InGaZnO4 (amorphous, quench rate = 3 K/ps), O atom (neighbours Ga at 1.95 Å (which has 4 O), Ga at 2.00 Å (4 O), In at 2.07 Å (4 O), Zn at 2.11 Å (5 O); 2.44 Å from the defect) at an O vacancy (charge +2; the missing O was bonded to 2 In, 1 Ga and 1 Zn; nearest metals Zn at 2.0 Å, In at 2.4 Å, Ga at 2.6 Å, In at 2.8 Å and Zn at 3.2 Å)
functional: HSE06 ΔSCF on r2SCAN geometries
remark: not checked against measurements; a learned potential made the glass; without the cell's charged background, about 0.2 eV higher per unit of positive charge
core-level O 1s binding-energy shift (relative to its element's mean in the defect-free film): 1.16 eV